{"compound": "orthorhombic Ru5Pt3", "space_group": "Pmm2", "system": "substitutional Au impurity at the Pt site (site 3 of 3), 8.33% Au-doped", "method": "PBE", "density of states within about 0.4 eV of the Fermi level [states/eV per atom]": 1.188}
{"compound": "trigonal Ti4In2CN", "space_group": "P-3m1", "system": "neutral missing In atom, 32-atom supercell", "method": "PBEsol", "density of states within about 0.4 eV of the Fermi level [states/eV per atom]": 0.528}
{"compound": "orthorhombic ZrTiLi2", "space_group": "Imma", "method": "r2SCAN", "density of states within about 0.4 eV of the Fermi level [states/eV per atom]": 0.688}
{"compound": "CSi2", "space_group": "P-3m1", "system": "Sn substituting for C, 1 in 8", "method": "PBE", "density of states within about 0.4 eV of the Fermi level [states/eV per atom]": 0.186}
{"compound": "tetragonal Sc3InN", "space_group": "P4/mmm", "system": "(001) biaxial strain, ε∥ = -0.5%", "method": "revPBE+SOC", "density of states within about 0.4 eV of the Fermi level [states/eV per atom]": 0.461}
{"compound": "monoclinic SiSn", "space_group": "Cm", "system": "neutral missing Sn atom (site 5 of 5), 30-atom supercell", "method": "PBEsol", "density of states within about 0.4 eV of the Fermi level [states/eV per atom]": 0.216}
{"compound": "trigonal WNbSe3Te", "space_group": "P3m1", "system": "neutral Te-on-Nb antisite defect, 24-atom supercell", "method": "rSCAN", "density of states within about 0.4 eV of the Fermi level [states/eV per atom]": 0.279}
{"compound": "trigonal SrAl2Si2", "space_group": "P-3m1", "method": "LDA", "density of states within about 0.4 eV of the Fermi level [states/eV per atom]": 0.158}